According to TM, neutral antisite Al on the Ge sublattice in Zr$_3$CuAl$_3$Ge$_2$ in P-62m (27-atom simulation cell) has a density of states within about 0.4 eV of the Fermi level of 0.393 states/eV per atom.
At the DFT-HSE06 level, K on the Na site in Na$_2$LiAu$_3$ in P6$_3$/mmc (1 in every 12 substituted) shows a density of states within about 0.4 eV of the Fermi level of 0.220 states/eV per atom.
According to rev-vdW-DF2, neutral antisite Ca on the Sr sublattice in SrCa$_2$LaIr in P4/mmm (30-atom simulation cell) has a density of states within about 0.4 eV of the Fermi level of 0.749 states/eV per atom.
According to DFT-r2SCAN, Sr$_2$Pd$_3$AgBi$_4$ in P-4m2 has a density of states within about 0.4 eV of the Fermi level of 0.418 states/eV per atom.
According to r²SCAN+rVV10, In on the Pd site in SrPdP in P2$_1$3 (1 in every 8 substituted) has a density of states within about 0.4 eV of the Fermi level of 0.378 states/eV per atom.
According to DFT (LDA), the neutral Mo self-interstitial in Zr$_4$MoIn$_3$ in P4/mmm (32-atom simulation cell) has a density of states within about 0.4 eV of the Fermi level of 0.618 states/eV per atom.
At the HSE06+D3(BJ) level, ordered SnSSe$_{0.75}$Te$_{0.25}$ in Pm shows a density of states within about 0.4 eV of the Fermi level of 0.042 states/eV per atom.
According to DFT-r2SCAN, Sb substituting for Al in Ta2AlC MAX phase in P63/mmc (1 in 8) has a density of states within about 0.4 eV of the Fermi level of 0.357 states/eV per atom.
At the DFT (LDA) level, a neutral Ni vacancy in ScCo$_2$NiC in P4/mmm (30-atom simulation cell) shows a density of states within about 0.4 eV of the Fermi level of 0.619 states/eV per atom.
According to DFT-PBEsol, Lu on the Y site in MgY$_2$Sn$_9$ in P4/mmm (1 in every 4 substituted) has a density of states within about 0.4 eV of the Fermi level of 0.468 states/eV per atom.
According to r²SCAN+SOC, C on the N site (next to 1 Hf, 4 Ti and 1 Zr) in ordered Hf$_{0.2}$Zr$_{0.2}$Ti$_{0.6}$N in I4mm (dopant: C, 10%) has a density of states within about 0.4 eV of the Fermi level of 0.386 states/eV per atom.
At the DFT-r2SCAN level, neutral antisite Pd on the Ni sublattice (site 5 of 5) in CoPdNi$_5$ in I4mm (35-atom simulation cell) shows a density of states within about 0.4 eV of the Fermi level of 1.118 states/eV per atom, a spin polarisation near the Fermi level of -72.46 %, a net spin moment of the cell of 28.88 μB and a largest spin moment on one atom of 1.968 μB.